Calculated properties

[MS-PBEl] Ba₃CaSr₂Fe₂O₁₂ (P4̄) (remark: doubtful): density of states within about 0.4 eV of the Fermi level = 0.382 states/eV per atom, spin polarisation near the Fermi level = -90.16 %
[r2SCAN] Al₂BAs₃ (I4̄m2): lattice constant a = 3.773 Å, lattice constant c = 16.61 Å